Simulation summary

Q: What does PET-OMAD-S (machine-learned potential) give for a nanosheet of TaMoSe₄?
A: The formation energy per atom is -0.77 eV/atom.

Task: estimate the DFT-PBEsol result for HfZrNb2O8 (Pmm2) (+1.5% biaxial strain in the (001) plane) (remark: doubtful: the average over energy may be far from the value at the Fermi level itself, and can even change the other way).
Answer: average DOS within approximately ±0.4 eV of the Fermi level 0.504 states/eV per atom